Formula  Space group  Case  Method  Remark  Result
bare W(110)  -  reaction HfCl4 → HfCl3* + Cl* at a full inhibitor layer of hexanethiol (bound by HexSH → C6H13S* + ½ H2; 6.1 per nm²), 1.48 nm² cell, gas at 10 Pa  transition-state theory on rev-vdW-DF2//r2SCAN+rVV10  not checked against measurements; a higher saddle may lie on the way; from a constrained structure, not a true saddle; the inhibitors move aside, over an unknown barrier; the top may be a constrained point on the way into the layer; with estimated vibrations  base-10 logarithm of the unimolecular rate constant from the adsorbed state in s⁻¹ at 250 °C -8.5
HfO2/SiO2 on Si(001)  -  O atom (bonded to 2 Si at 1.63 to 1.64 Å with an angle of 158°; 2.6 Å from the defect's centre; 0.1 Å into the Si from the Si/SiO2 interface at the channel's upper face) at interstitial H (charge 0; spin moment 1 μB; 0.2 Å into the Si from the Si/SiO2 interface at the channel's upper face) in a stack  r2SCAN ΔSCF on HSE06 geometries  atoms' shifts narrowly missed their lab check; one small model of the interface; the mean of any spin-split line  O 1s core-level shift (CLS) referenced to the same atom in the defect-free cell 0.13 eV
a-InGaZnO (In:Ga:Zn = 4:1:1)  -  O atom (neighbours Ga at 1.85 Å (which has 5 O), In at 2.05 Å (5 O), In at 2.05 Å (4 O)), defect-free, melt-quenched sample 2  LAK ΔSCF on r2SCAN geometries  not checked against measurements; a learned potential made the glass  O 1s XPS binding energy shift vs. the mean over O atoms in the defect-free film 0.32 eV
HfSi2  Cmcm  Si on Hf's site paired with one Hf vacancy  r2SCAN meta-GGA  not checked against measurements; a lower path may exist  migration volume along a 11.6 Å³; Vineyard prefactor for migration along a 4.3 THz; magnitude of the unstable-mode frequency at the saddle point along the a direction 0.8 THz